| crystal | system | method | remark | result |
|---|---|---|---|---|
| aluminum- and hydrogen-doped tetragonal ZrO₂ (space group P42/nmc) with Al on 3.12% of the cation sites and H on 1.56% of the anion sites | no applied stress, one SQS realization with cell contents Zr₃₁AlO₆₃H | HSE06 on r2SCAN+rVV10 geometries | not checked against measurements | calculated band gap (counting any defect levels) 5.6 eV |
| rutile cell of 16 TiO₂ formula units with substitution of 1 Y for Ti and 1 Cl for O | lowest-energy configuration found, relaxed to zero stress, space group Cm | LDA | not checked against measurements; the rutile cell can't hold a distortion that may lower it; its symmetry isn't settled | calculated band gap 1.9 eV |
| cation-anion co-doped m-ZrO₂ (P21/c), Y on 3.12% of cation sites, Cl on 1.56% of anion sites | no applied stress, one SQS realization with cell contents Zr₃₁YO₆₃Cl | HSE06 | not checked against measurements | calculated band gap (counting any defect levels) 5.2 eV |
| antipolar orthorhombic Hf₀.₅Zr₀.₅O₂ (Pbca) with 12.5% of the cations replaced by Gd and 6.25% of the anions by F | no applied stress, one SQS realization with cell contents Hf₁₄Zr₁₄Gd₄O₆₀F₄ | r2SCAN+rVV10 | not checked against measurements; 4f levels left out | calculated band gap (counting any defect levels) 4.5 eV |
| Ruddlesden-Popper Sr4Ti3O10 with 2 Sn for Ti in 2 formula units | lowest arrangement found, stress-free, space group Cmce | DD-PBE0 on r2SCAN+rVV10 geometries | not checked against measurements; the Ruddlesden-Popper cell can't hold tilts that may lower it; functionals give different space groups | calculated band gap 3.8 eV |
| CaTiO₃ perovskite (1 In replacing Ti, 1 H interstitial, 8-f.u. cell) | minimum-energy configuration among those examined, symmetry P1, at zero applied stress | DD-PBE0 on r2SCAN+rVV10 geometries | not checked against measurements | calculated band gap 4.0 eV |
| wurtzite ZnO:Sn with 2.08% cation-site substitution and 2.08% of cation sites vacant for charge compensation | no applied stress, one SQS realization with cell contents Zn₄₆SnO₄₈ | PBEsol | the same calculation in HSE06 missed its lab check | calculated band gap (counting any defect levels) 0.4 eV |
| GaN with dual cation substitution by Zn (8.33%) and Si (8.33%) in the layered-hexagonal (h-BN-type) phase, layers held planar | εxx = εyy = 0% referred to the wurtzite phase's (0001) plane, one SQS realization, Ga₄₀Zn₄Si₄N₄₈ | HSE06 on r2SCAN+rVV10 geometries | this method missed its lab check | calculated band gap (counting any defect levels) 3.0 eV |
| wurtzite-structure GaN containing 8.33 at.% strontium and 8.33 at.% silicon relative to total cations | 0 GPa, one Ga₄₀Sr₄Si₄N₄₈ quasirandom supercell, lowest of the unconstrained ferroelectric switching paths found, 48 formula units | HSE06 on r2SCAN+rVV10 geometries | - | calculated band gap (at the transition state) 2.5 eV |
| anatase TiO₂ co-doped with 2 In and 1 W on Ti sites per 16 formula units | minimum-energy configuration among those examined, symmetry C2, at zero applied stress | HSE06 on r2SCAN+rVV10 geometries | not checked against measurements | calculated band gap 3.7 eV |
| wurtzite-structure AlN containing 16.7 at.% magnesium and 16.7 at.% hafnium relative to total cations | uniform switching path through layered-hexagonal, (0001) film, ε_biax = -3%, one quasirandom Al₃₂Mg₈Hf₈N₄₈ cell | HSE06 on r2SCAN+rVV10 geometries | - | calculated band gap (at the transition state) 2.2 eV |
| Hf₀.₂₅Zr₀.₇₅O₂:Gd (6.25 cat%) in the monoclinic P21/c phase with compensating V_O on 1.56% of sites | no applied stress, one SQS realization with cell contents Zr₂₃Hf₇Gd₂O₆₃ | HSE06 | not checked against measurements; 4f levels left out | calculated band gap (counting any defect levels) 5.3 eV |
| Al/Ta co-substituted Pca2₁ ZrO₂ (Al on 6.25% of cation sites, Ta on 6.25% of cation sites) | epitaxially strained to the (001) plane of the polar phase at +2% biaxial strain, in its own lowest-energy orientation, single Zr₂₈Al₂Ta₂O₆₄ SQS | r2SCAN+rVV10 | not checked against measurements | calculated band gap (counting any defect levels) 4.2 eV |
| α-In₂Se₃-type In₂Se₂Te monolayer ordered Se-In-Se-In-Te upward | relaxed from a polar start, tetrahedral metal below and octahedral metal above | PBEsol with spin-orbit coupling | not checked against measurements; rough, as the gap is nearly or fully closed | calculated band gap 0.1 eV |
| ferroelectric Pca21-phase ZrO₂ with uncompensated V_O (3.12% of O sites) | sharing the in-plane lattice of the polar phase's (111) film at +2% biaxial strain, in the orientation where its own energy is lowest, Zr₃₂O₆₂ computational cell | HSE06 on r2SCAN+rVV10 geometries | not checked against measurements | calculated band gap (counting any defect levels) 2.1 eV |
| wurtzite-structure ZnO containing 16.7 at.% lithium and 16.7 at.% scandium relative to total cations | no applied stress, one SQS realization with cell contents Zn₃₂Li₈Sc₈O₄₈ | HSE06 on r2SCAN+rVV10 geometries | this method missed its lab check | calculated band gap (counting any defect levels) 3.0 eV |
| Ga-substituted polar orthorhombic ZrO₂ with Ga on 6.25% of cation sites and 1.56% of the O sites vacant to compensate it | epitaxially strained to the (111) plane of the polar phase at 0% biaxial strain, in its own lowest-energy orientation, single Zr₃₀Ga₂O₆₃ SQS | r2SCAN | not checked against measurements | calculated band gap (counting any defect levels) 4.0 eV |
| a (110) superlattice of perovskite SrTiO3 and CaTiO3 | 2 and 2 cation planes in turn, stress-free, space group P-1 | HSE06 on r2SCAN+rVV10 geometries | not checked against measurements | calculated band gap 3.8 eV |
| wurtzite ZnO doped with 16.7% Co on the cation sites | no applied stress, one SQS realization with cell contents Zn₄₀Co₈O₄₈ | HSE06 on r2SCAN+rVV10 geometries | this method missed its lab check; a structure has almost no gap, so the k-mesh may be too coarse | calculated band gap (counting any defect levels) 1.9 eV |
| HfO₂ (polar orthorhombic, No. 29) doped with La on 3.12% of cation sites and H on 1.56% of anion sites | no applied stress, one SQS realization with cell contents Hf₃₁LaO₆₃H | HSE06 on r2SCAN+rVV10 geometries | not checked against measurements | calculated band gap (counting any defect levels) 5.9 eV |
| zinc blende ZnO with Ga on 4.17% of the cation sites and compensating vacancies on 2.08% of the cation sites | stress-free, one quasi-random Zn45Ga2O48 cell | HSE06 on r2SCAN+rVV10 geometries | this method missed its lab check | calculated band gap (counting any defect levels) 2.2 eV |
| antipolar o-Hf₀.₅Zr₀.₅O₂ (Pbca) with 3.12% anion-site C doping compensated by V_O on 3.12% of O sites | no applied stress, one SQS realization with cell contents Hf₁₆Zr₁₆C₂O₆₀ | r2SCAN+rVV10 | not checked against measurements | calculated band gap (counting any defect levels) 2.5 eV |
| Pbca ZrO₂ with 6.25% Al on the cation sublattice, charge-compensating vacancies on 1.56% of O sites and plane-by-plane dopant filling of adjacent cation planes perpendicular to the polar phase's c axis | fully relaxed Zr₃₀Al₂O₆₃ supercell | r2SCAN | not checked against measurements | calculated band gap (counting any defect levels) 4.2 eV |
| antipolar orthorhombic Hf₀.₅Zr₀.₅O₂ (Pbca) with 6.25% of the cations replaced by Al and 3.12% of the anions by F | no applied stress, one SQS realization with cell contents Hf₁₅Zr₁₅Al₂O₆₂F₂ | HSE06 on r2SCAN+rVV10 geometries | not checked against measurements | calculated band gap (counting any defect levels) 5.5 eV |
| polar orthorhombic ZrO₂ with Ce substituting for 12.5% of the cations | (001) epitaxial film, biaxial strain of +2%, alloy modelled by one Zr₂₈Ce₄O₆₄ SQS, spatially uniform switching where the spacer layers turn polar and the polar layers turn into spacers | HSE06 on r2SCAN+rVV10 geometries | - | calculated band gap (at the transition state) 3.9 eV |
| polar o-phase Hf₀.₅Zr₀.₅O₂ (Pca21, No. 29) with Se at an anion-site fraction of 6.25% | 0 GPa, one Hf₁₆Zr₁₆O₆₀Se₄ quasirandom supercell, lowest of the unconstrained ferroelectric switching paths found, 32 formula units | HSE06 on r2SCAN+rVV10 geometries | - | calculated band gap (at the transition state) 2.9 eV |
| O-deficient La-doped monoclinic HfO₂ (P21/c), 6.25% of cations replaced by La, 1.56% of O sites vacant to balance the dopant and 1.56% more vacant and uncompensated | no applied stress, one SQS realization with cell contents Hf₃₀La₂O₆₂ | HSE06 on r2SCAN+rVV10 geometries | not checked against measurements | calculated band gap (counting any defect levels) 1.3 eV |
| Zn:Hf₀.₅Zr₀.₅O₂ in the antipolar Pbca phase, 3.12 cation% Zn, with compensating V_O on 1.56% of O sites | epitaxially strained to the (111) plane of the polar phase at 0% biaxial strain, in its own lowest-energy orientation, single Zr₁₆Hf₁₅ZnO₆₃ SQS | HSE06 on r2SCAN+rVV10 geometries | not checked against measurements | calculated band gap (counting any defect levels) 5.3 eV |
| wurtzite ZnS doped with 16.7% Cd on the cation sites | σ = 0, Zn₄₀Cd₈S₄₈ SQS (one configuration), homogeneous P reversal, wurtzite → h-BN-like → inverted wurtzite | HSE06 on r2SCAN+rVV10 geometries | - | calculated band gap (at the transition state) 2.6 eV |
| Ca/Hf co-doped BaTiO₃ perovskite (4 Ca replacing Ba and 4 Hf replacing Ti per 8 f.u.) | P1, one SQS, σij = 0 | LDA | not checked against measurements | calculated band gap 2.5 eV |
| perovskite superlattice with BaTiO₃ and BaZrO₃ layered parallel to the (110) plane | 3 and 1 cation planes in turn, stress-free, space group Pmm2 | DD-PBE0 on r2SCAN+rVV10 geometries | not checked against measurements | calculated band gap 3.7 eV |
| Ge/Ce co-substituted Pca2₁ ZrO₂ (Ge on 3.12% of cation sites, Ce on 3.12% of cation sites) | all stresses relaxed to zero, one SQS model Zr₃₀GeCeO₆₄, homogeneous (not domain-wall) switching with polar and spacer layers swapped | HSE06 on r2SCAN+rVV10 geometries | - | calculated band gap (at the transition state) 4.1 eV |